{"compound": "Si grain-boundary diffusion in fcc Rh along the Σ5 (310)[001] symmetric tilt boundary", "method": "RPBE", "remark": "the same calculation in r2SCAN missed its lab check; may depend on the cell's width", "Q ∥ [001] (incl. any defect formation) [eV]": 1.45, "Q ∥ [1-30] (incl. any defect formation) [eV]": 1.73, "activation energy in the easiest direction minus the bulk value [eV]": -1.17, "segregation-corrected activation energy difference, Q_gb + E_seg − Q_bulk (easiest direction) [eV]": -1.84}